Simulation summary

- NdLa in R3̄m, (0001) biaxial strain, ε = -1.5%: DFT-PBEsol density of states within about 0.2 eV of the Fermi level 7.562 states/eV per atom, mean Fermi velocity 0.717 10⁵ m/s, spin polarisation near the Fermi level 82.92 %, largest spin moment on one atom 3.512 μB
- LiScO2 in P41212: rigid-ion Morse (force field) shear modulus (Hill average) 17.31 GPa, Young's modulus (Hill average) 48.40 GPa, elastic constant C11 85.84 GPa, elastic constant C12 74.86 GPa, elastic constant C13 67.21 GPa, elastic constant C33 128.7 GPa
- zinc-blende CdTe in F-43m: PBE+D4 formation energy -0.37 eV per atom; vs lab value: formation enthalpy -100 kJ/mol (zincblende)
- In₂Ga₃AlSb₆ in Cm, [010]–[100] shear strain: +3.6%: DFT-HSE06 (remark: doubtful: the step to a band edge, which was taken from another method's bands, may not hold here) calculated band gap 0.00 eV
- La₄B₂N₅ in C2/m: PET-OMat-S (machine-learned potential) formation energy -1.40 eV per atom
- Mg₃PH₃ in Pm3̄m: DFT (LDA) hole mass (harmonic mean over directions) 0.700 m_e
- marcasite-type FeP2 in Pnnm: PET-MAD-S 1.6+D3(BJ) (machine-learned potential) shear modulus (Hill average) 140.9 GPa, Young's modulus (Hill average) 333.4 GPa, Poisson's ratio (Hill average) 0.183, longitudinal speed of sound in a polycrystal 8.284 km/s, transverse speed of sound in a polycrystal 5.162 km/s, elastic Debye temperature 733.1 K
- Cd₄S₂TeSe in Pm, Pm configuration, 46% heteroatomic pairs: WC calculated band gap 0.24 eV